ωB97M-V/SMD//B3LYP-D4 gives the aqueous-phase reaction of HF$_2$⁻ with Si(OH)F$_2$-SiH$_3$ (Si cluster model) that breaks the Si-Si bond (explicit solvation by 3 further H2O, 1 mol dm⁻³ etchant, by an associative mechanism) (remark: this method missed its lab check) a Gibbs energy barrier at 25 °C (largest rise from the reactants or any minimum reached first) of 62.1 kJ/mol, a log10 of the Eyring rate per bond in s⁻¹ (25 °C, 1 mol/L of etchant) of 1.9 and a log10 of the second-order Eyring rate constant per bond in L mol⁻¹ s⁻¹ (25 °C, dilute limit) of 4.1. PBE0-D3(BJ)/SMD//B3LYP-D4 predicts that aqueous Si-O scission with HF as the etching species (Si(OH)$_3$-OSi(OSiH$_3$)$_3$ cluster for SiO$_2$) (3 additional explicit waters, etchant concentration 1 mol/L, associative mechanism, alternative to the lowest-energy path located) (remark: this method missed its lab check) has a Gibbs energy barrier at 25 °C (largest rise from the reactants or any minimum reached first) of 63.4 kJ/mol. ωB97M-V/C-PCM//B3LYP-D4 gives the aqueous cleavage of the Si-N bond of Si(NH2)2(OH)-NHSiH3 (a cluster model of silicon nitride) by acid hydrolysis with H3O⁺ (no further explicit waters, etchant at 1 mol/L, associative path) (remark: this method missed its lab check; probably overstates the barrier, as another protonated group would leave first; with so few waters the separated reactants lie too high, so the etchant seems too reactive; ωB97M-V's Si-N barriers are far below those from measured etch rates) a Gibbs energy barrier at 25 °C (largest rise from the reactants or any minimum reached first) of 119.6 kJ/mol and a log10 of the Eyring rate per bond in s⁻¹ (25 °C, 1 mol/L of etchant) of -8.2. r2SCAN-D4/SMD//B3LYP-D4 gives the Si-O bond-breaking step for hydridosilsesquioxane (cluster model SiH$_2$(OH)-OSiH$_3$) reacting with F⁻ in water (explicit solvation by 3 further H2O, 1 mol dm⁻³ etchant, by an associative mechanism) (remark: this method missed its lab check; rough, as its top isn't a saddle) a Gibbs energy barrier at 25 °C (largest rise from the reactants or any minimum reached first) of 49.6 kJ/mol and a log10 of the Eyring rate per bond in s⁻¹ (25 °C, 1 mol/L of etchant) of 4.1.